transition-state theory on RPBE//r²SCAN+rVV10 run on SiO2(101) (α-cristobalite, 4.9 single silanols/nm²), reaction O-H* + SnBr4 → O-SnBr3* + HBr (first ligand exchange), 1.63 nm² cell (remark: r2SCAN+rVV10 missed its lab check on barriers) finished: base-10 logarithm of the forward reaction rate (s⁻¹ per vacant site) for the gaseous reactant at 1 Torr and 100 °C = -20.7, base-10 logarithm of the forward reaction rate (s⁻¹ per vacant site) for the gaseous reactant at 1 Torr and 200 °C = -16.6, base-10 logarithm of the forward reaction rate (s⁻¹ per vacant site) for the gaseous reactant at 1 Torr and 300 °C = -13.9, base-10 logarithm of the forward reaction rate (s⁻¹ per vacant site) for the gaseous reactant at 1 Torr and 400 °C = -12.0